First-principles data

* K2RbCsI4 (P2/m): PBEsol average volume per atom 47.4 Å³ per atom